Simulation summary

scalar-relativistic ωB97M-V predicts that the hydrogen–krypton neutral-atom pair in isolation (lowest-energy state found, zero impact parameter, as a function of c.m. collision energy) (remark: not checked against measurements) has a r_min(E = 1000 eV) of 0.1728 Å and a r_min(E = 3000 eV) of 0.0903 Å. scalar-relativistic Hartree-Fock gives the molybdenum–gold neutral-atom pair in isolation (lowest-energy state found, zero impact parameter, as a function of c.m. collision energy) (remark: not checked against measurements) a r_min(E = 1 eV) of 2.234 Å, a r_min(E = 3 eV) of 2.068 Å, a r_min(E = 10 eV) of 1.795 Å, a r_min(E = 30 eV) of 1.515 Å, a r_min(E = 100 eV) of 1.213 Å and a r_min(E = 300 eV) of 0.971 Å. scalar-relativistic LDA gives the cesium–lutetium neutral-atom pair in isolation (lowest-energy state found, zero impact parameter, as a function of c.m. collision energy) (remark: not checked against measurements) a r_min(E = 1000 eV) of 0.743 Å and a r_min(E = 3000 eV) of 0.549 Å. scalar-relativistic CCSD(T) predicts that the copper–zirconium neutral-atom pair in isolation (lowest-energy state found, zero impact parameter, as a function of c.m. collision energy) (remark: not checked against measurements; less sure, as one determinant describes the pair poorly) has a r_min(E = 1 eV) of 1.876 Å, a r_min(E = 3 eV) of 1.743 Å, a r_min(E = 10 eV) of 1.516 Å, a r_min(E = 30 eV) of 1.285 Å and a r_min(E = 100 eV) of 1.029 Å. scalar-relativistic MP2 gives the magnesium–rubidium neutral-atom pair in isolation (lowest-energy state found, zero impact parameter, as a function of c.m. collision energy) (remark: not checked against measurements) a r_min(E = 1000 eV) of 0.4883 Å and a r_min(E = 3000 eV) of 0.3181 Å. scalar-relativistic Hartree-Fock predicts that the chlorine–vanadium neutral-atom pair in isolation (lowest-energy state found, zero impact parameter, as a function of c.m. collision energy) (remark: not checked against measurements) has a r_min(E = 1000 eV) of 0.4697 Å and a r_min(E = 3000 eV) of 0.3082 Å. scalar-relativistic LDA gives the palladium–mercury neutral-atom pair in isolation (lowest-energy state found, zero impact parameter, as a function of c.m. collision energy) (remark: not checked against measurements) a r_min(E = 1000 eV) of 0.748 Å and a r_min(E = 3000 eV) of 0.551 Å. scalar-relativistic ωB97M-V gives the lithium–osmium neutral-atom pair in isolation (lowest-energy state found, zero impact parameter, as a function of c.m. collision energy) (remark: not checked against measurements; lacks spin-orbit coupling, which matters here) a r_min(E = 1 eV) of 1.623 Å, a r_min(E = 3 eV) of 1.469 Å, a r_min(E = 10 eV) of 1.218 Å, a r_min(E = 30 eV) of 0.980 Å and a r_min(E = 100 eV) of 0.738 Å. scalar-relativistic CCSD(T) gives the calcium–yttrium neutral-atom pair in isolation (lowest-energy state found, zero impact parameter, as a function of c.m. collision energy) (remark: not checked against measurements; less sure, as one determinant describes the pair poorly) a r_min(E = 1 eV) of 2.587 Å and a r_min(E = 3 eV) of 2.191 Å. scalar-relativistic Hartree-Fock predicts that an isolated pair of neutral Li and Kr atoms (lowest electronic state found, head-on collision, by centre-of-mass energy) (remark: not checked against measurements) has a r_min(E = 1000 eV) of 0.2917 Å and a r_min(E = 3000 eV) of 0.1702 Å. scalar-relativistic ωB97M-V gives the chlorine–ruthenium neutral-atom pair in isolation (lowest-energy state found, zero impact parameter, as a function of c.m. collision energy) (remark: not checked against measurements) a r_min(E = 1 eV) of 1.680 Å, a r_min(E = 3 eV) of 1.615 Å, a r_min(E = 10 eV) of 1.468 Å, a r_min(E = 30 eV) of 1.262 Å, a r_min(E = 100 eV) of 1.012 Å and a r_min(E = 300 eV) of 0.793 Å. scalar-relativistic ωB97M-V gives the beryllium–yttrium neutral-atom pair in isolation (lowest-energy state found, zero impact parameter, as a function of c.m. collision energy) (remark: not checked against measurements) a r_min(E = 1000 eV) of 0.347 Å and a r_min(E = 3000 eV) of 0.2035 Å.